{"formula": "Al3Pt4Sr2Si", "sg": "C222", "case": "neutral native Si interstitial (Si_i), pure-element reservoirs, 30-atom supercell", "xc": "HSE06", "remark": "doubtful: it includes the strain energy of another functional's geometry", "defect formation energy [eV]": 1.78}
{"formula": "Ni5Pd2Pt2(100) slab", "sg": "C2/m", "case": "slab thickness = 5.2 Å", "xc": "r2SCAN", "vacuum work function [eV]": 4.67}
{"formula": "ordered CdS0.25Te0.75", "sg": "Pmm2", "case": "Sb-on-Cd substitution (SbCd) (next to 4 Te), substituted fraction x = 1/16", "xc": "HSE06", "remark": "doubtful: the run may have ended in a false, metastable or unconverged electronic or spin state", "calculated widest DOS gap near the Fermi level E_F [eV]": 0.913, "highest spin moment of any atom [Bohr magnetons]": 0.038}
{"formula": "Pd4Hf3", "sg": "R-3", "case": "neutral Hf antisite on the Pd site (HfPd) (14-fold site), in the hafnium-rich limit, using a cell of 28 atoms", "xc": "SevenNet-l3i5 (machine-learned potential)", "defect formation energy [eV]": 0.39}
{"formula": "LaMgNO", "sg": "Pmc21", "xc": "vdW-DF2", "calculated widest DOS gap near the Fermi level E_F [eV]": 1.017, "calculated energy separation between the highest filled and lowest empty states [eV]": 1.017}
{"formula": "ordered W0.5Mo0.5", "case": "slab model of the (111) surface, around 7 Å in thickness", "xc": "HISS", "vacuum work function [eV]": 4.29}
{"formula": "Zn2CdIn3P3Se3", "sg": "Cm", "xc": "PBEsol", "remark": "doubtful", "mean clamped-ion dielectric constant": 10.12, "mean long-wavelength refractive index": 3.181}
{"formula": "Y2SiS", "sg": "I41/amd", "xc": "PBEsol", "DOS within ~0.4 eV of E_F [states/eV per atom]": 0.290, "G_VRH [GPa]": 52.41, "E_VRH [GPa]": 129.7, "c11 [GPa]": 203.2, "c12 [GPa]": 23.94, "c13 [GPa]": 21.76}
{"formula": "In4NAs3", "sg": "P21", "case": "Al-on-In substitution (AlIn) (site 2 of 4), substituted fraction x = 1/16", "xc": "PBEsol", "energy of substitution [eV]": -0.83}
{"formula": "Ru5Ta2W", "sg": "Fmm2", "xc": "SG4", "enthalpy of formation [eV atom⁻¹]": -0.11}
{"formula": "Bi2CaF8", "sg": "I4/mmm", "xc": "HSE06", "enthalpy of formation [eV atom⁻¹]": -2.84}
{"formula": "Rh3NiGa2", "sg": "P4/mmm", "case": "(110) surface, 6.3 Å film", "xc": "r2SCAN", "magnetic moment per atom [μB/atom]": 0.35}
{"formula": "ilmenite cadmium metastannate", "sg": "R-3", "case": "Br-on-O substitution (BrO), substituted fraction x = 1/24", "measured": "undoped CdSnO3 (ilmenite, R-3): band gap = 3.07 eV", "xc": "LAK", "calculated widest DOS gap near the Fermi level E_F [eV]": 1.779, "calculated energy separation between the highest filled and lowest empty states [eV]": 0.000}
{"formula": "PdMoTi", "sg": "P4/nmm", "xc": "PBEsol", "calculated bandgap [eV]": 0.00}
{"formula": "Pd2RuHf3", "case": "slab model of the (110) surface, ~9 Å thick, outermost Pd replaced by Pt", "xc": "LDA", "calculated bandgap [eV]": 0.00}
{"formula": "SnTi2ZrS8", "sg": "P2/m", "case": "Sb-on-Sn substitution (SbSn), substituted fraction x = 1/4", "xc": "HSE06+D3(BJ)", "remark": "doubtful: it includes the strain energy of another functional's geometry", "energy of substitution [eV]": 0.94}
{"formula": "Ta7Ni6", "sg": "R-3m", "case": "(10-11) surface, 12.5 Å film", "xc": "PBEsol", "calculated bandgap [eV]": 0.00}
{"formula": "Ag4GeSb3Te8", "sg": "R-3m", "xc": "HISS", "DOS within ~0.4 eV of E_F [states/eV per atom]": 0.209}
{"formula": "Ag2AuPt", "sg": "P-6m2", "xc": "PBEsol", "enthalpy of formation [eV atom⁻¹]": -0.04}
{"formula": "magnesium ditelluride", "sg": "Pnnm", "case": "Sb-on-Te substitution (SbTe), substituted fraction x = 1/32", "xc": "AM05", "remark": "doubtful: it includes the strain energy of another functional's geometry", "energy of substitution [eV]": 1.12}
{"formula": "Co7Ti2", "sg": "Fmmm", "xc": "PBEsol", "longitudinal sound velocity v_l (polycrystalline) [km s⁻¹]": 6.143, "speed of sound (shear waves, polycrystal) [km s⁻¹]": 2.978, "Debye temperature from elastic constants [K]": 442.2}
{"formula": "ordered Mg0.2Hg0.4Zn0.4Te", "sg": "I-4m2", "case": "Al-on-Mg substitution (AlMg), substituted fraction x = 1/5", "xc": "r2SCAN+SOC", "remark": "doubtful", "energy of substitution [eV]": 1.79}
{"formula": "ZnSr2O2I2", "sg": "C2/m", "case": "Se-on-I substitution (SeI), substituted fraction x = 1/12", "xc": "HSE06", "remark": "doubtful: the result may have an error that comes from the set-up or the analysis", "average distance from the dopant site to its 5 nearest neighbors [angstrom]": 3.061}
{"formula": "tetragonal gadolinium molybdate", "xc": "MS1", "remark": "doubtful: it includes the strain energy of another functional's geometry", "enthalpy of formation [eV atom⁻¹]": -2.60}